hexagonal Ta5N6 (P63/mcm), fluorine interstitial defect (F_i), most favorable position, F surrounded by 6 N and 2 Ta atoms, supplied by HF decomposition with H2 evolution
functional: r2SCAN+rVV10 on rescaled r2SCAN geometries
remark: not checked against measurements; the real crystal is probably full of vacancies, unlike this ideal one
heat of solution without zero-point correction: 2.39 eV
solution energy including r2SCAN zero-point energy: 2.35 eV

amorphous HfAl2O5 with one added Rh atom, charge state +1, E_F at midgap, averaged over the lowest-energy site of each cell
functional: r2SCAN+rVV10 on r2SCAN geometries
remark: not checked against measurements; a learned potential made the glass; the glass settled further in some cells
E_sol (ref. bulk Rh): 2.07 eV
incorporation energy relative to an isolated Rh atom: -3.72 eV

glassy TiSi2O6, one H2O molecule, deepest energy well in a single cell, centered 2.09 Å from the closest atom of the undisturbed matrix, with a closest contact of 1.61 Å between H and O
functional: rev-vdW-DF2 on r2SCAN+rVV10 geometries
remark: not checked against measurements; a learned potential made the glass; bonds of the glass change
incorporation energy relative to the isolated gas species (negative if bound): -1.38 eV

cubic RuTi (Pm-3m), nickel replacing titanium (Ni_Ti)
functional: r²SCAN
remark: not checked against measurements
dissolution energy of Ni with elemental bulk Ni and Ti as reference states: 2.26 eV

W2N (I41/amd), interstitial Pd
functional: r²SCAN
remark: not checked against measurements; the host's order may not be its lowest; the ideal crystal is unstable in this method; a lower, disordered structure isn't counted
dissolution energy of Pd, referenced to bulk Pd: 5.63 eV

hexagonal MoC (P-6m2), osmium replacing molybdenum (Os_Mo), Δμ_i ≤ 0 and vacancy E_f ≥ 0 as the only bounds on the rich limits, no limits from other compounds
functional: RPBE on r2SCAN geometries
remark: not checked against measurements
defect formation energy of dissolved Os, Mo-rich chemical potentials, bulk Os reference: 0.81 eV
defect formation energy of dissolved Os, C-rich chemical potentials, bulk Os reference: 0.44 eV

hexagonal TaN (P-62m), V_Ta–C complex, the lowest of the inequivalent Ta sites, C next to 1 N, host N displaced off the lattice sites, including the vacancy's formation, C taken from CH4 with release of H2, removed Ta referred to the pure element
functional: r2SCAN+rVV10 on rescaled r2SCAN geometries
remark: not checked against measurements; a site further from the vacancy may bind it more
heat of solution without zero-point correction: 7.28 eV
solution energy including r2SCAN zero-point energy: 6.74 eV

hexagonal Pd2Si (P-62m), calcium replacing palladium (Ca_Pd), lowest-energy inequivalent site
functional: optB86b-vdW on r2SCAN geometries
remark: not checked against measurements
dissolution energy of Ca with elemental bulk Ca and Pd as reference states: -0.11 eV

cubic Ta (Im-3m), one nitrogen atom captured by a single vacancy, vacancy creation plus N insertion from a N2 gas reservoir, N–Ta coordination number 6
functional: RPBE on rescaled r2SCAN geometries
remark: not checked against measurements
heat of solution without zero-point correction: 0.40 eV
solution energy including r2SCAN zero-point energy: 0.43 eV

hexagonal Ti (P63/mmc), lithium interstitial defect (Li_i)
functional: RPBE on r2SCAN geometries
remark: not checked against measurements
dissolution energy of Li, referenced to bulk Li: 2.73 eV

amorphous As2Se3, one NO molecule, at one cell's lowest site, centred 2.8 Å from the nearest atom of the undisturbed glass, closest contact N to Se 2.75 Å
functional: PBE0-D3(BJ) on r2SCAN+rVV10 geometries
remark: not checked against measurements; a learned potential made the glass; the search can miss sites where the gas takes an electron or reacts
incorporation energy relative to the isolated gas species (negative if bound): -0.16 eV

Ta2AlC (P63/mmc), K on Ta's site
functional: RPBE on r2SCAN geometries
remark: not checked against measurements
dissolution energy of K with elemental bulk K and Ta as reference states: 5.86 eV